DFT results

DD-PBE0 on HSE06 geometries gives a complex of H at an interstitial site and Li on the Ga site in monoclinic gallium sesquioxide (charge +1, spin 1, on the Ga site with 4 O at a mean 1.84 Å, about Cs symmetry, nucleus: Ga with 4 O at 1.82 to 1.89 Å, 1.89 Å from the atom with the most spin, mean of 2 alike) (remark: the sign means little, as η is near 1) a ⁶⁹Ga quadrupole coupling constant of 23.9 MHz.